HSE06 gives the Y-Ni-Ga-Al compound YNi4GaAl2 (space group No. 166) a calculated band gap of 0.00 eV.